DFT results

| Compound | Case | Theory | Remark | Result |
|---|---|---|---|---|
| α-cristobalite SiO2(101) surface with a single-silanol density of 4.9 nm⁻² | reaction Hf-O-H* + Hf(NMe2)4 → Hf-O-Hf(NMe2)3* + HNMe2 (next cycle's ligand exchange; following O-H* + HfCl4 → O-HfCl3* + HCl and then O-HfCl3* + H2O → O-HfCl2(OH)* + HCl and then O-HfCl2(OH)* + H2O → O-HfCl(OH)2* + HCl and then O-HfCl(OH)2* + H2O → O-Hf(OH)3* + HCl; the grafted Hf is bonded to one O and one OH of the surface), 1.63 nm² cell | r²SCAN+rVV10 | this method missed its lab check on barriers; a lower path may exist; other bonds change too | activation barrier (from the adsorbed state) 0.22 eV; transition-state energy (relative to the separated reactants) -1.95 eV; reverse barrier (from the adsorbed products) 1.07 eV; overall barrier (largest rise from any state to a later one, desorption included) 1.43 eV |
| Si(111), with one H on each top Si atom | etch step (*Si)2SiF2 + HCl(g) → (*Si)SiClF2 + *SiH (HCl breaking the Si-Si back bond; once the site has reacted with 1 HF), 1.15 nm² cell | RPBE//r²SCAN+rVV10 | r2SCAN+rVV10 missed its lab check on barriers | activation barrier (from the adsorbed state) 1.73 eV; transition-state energy (relative to the separated reactants) 1.73 eV; reverse barrier 1.85 eV |
| β-Si3N4 (0001) surface with NH2 and NH densities of 6.0 and 6.0 nm⁻², respectively | reaction Ru(dmbd)(CO)3 → Ru(dmbd)(CO)2* + CO (neutral ligand's displacement; dmbd = 2,3-dimethylbutadiene), 1.50 nm² cell | RPBE//r²SCAN+rVV10 | not checked against measurements | activation barrier (from the adsorbed state) 1.99 eV; transition-state energy (relative to the separated reactants) 2.29 eV; reverse barrier (from an intermediate) 1.06 eV; overall barrier (largest rise from any state to a later one, desorption included) 2.29 eV |